Computed values

Q: What does LAK give for a neutral In interstitial in InAlI4 (space group P21/m) (24-atom cell, from the pure elements) (remark: doubtful: it includes the strain energy of another functional's geometry)?
A: The ΔEf is 1.70 eV.

Q: What does HSE06+D3(BJ) give for an As-on-Mo substitution in ZrMo2O8 (space group P-3m1) (16.7% As)?
A: The calculated largest spacing between adjacent energy levels near the Fermi level is 3.249 eV, the calculated energy gap between occupied and unoccupied states is 1.500 eV, the total magnetic moment per cell is 1 μB and the largest atomic spin magnetic moment is 0.697 μB.